Simulation summary

amorphous Ru72B28 with one Ru atom replaced by Sb (unweighted average over sites) was studied in r²SCAN (remark: not checked against measurements; a learned potential made the glass; only 1 site gave a value; sites were chosen for an easy hop of the host's atom), where its energy barrier for hopping into an adjacent Ru vacancy equals 0.68 eV.
Within r²SCAN, amorphous Ru46W28N26 with one Ru atom replaced by Ti (unweighted average over sites) (remark: not checked against measurements; a learned potential made the glass; other atoms move most in some hops; some hops don't start from their lowest state; only 2 sites gave a value; sites were chosen for an easy hop of the host's atom) is found to have an energy barrier for hopping into an adjacent Ru vacancy of 0.11 eV.